Simulation summary

Compound; Space group; Functional; ΔH_f [eV/atom]
Ga2TeSe; Fmmm; MACE-MPA-0 (machine-learned potential); -0.3
As2Te2O; R3m; PBE+D4; -0.1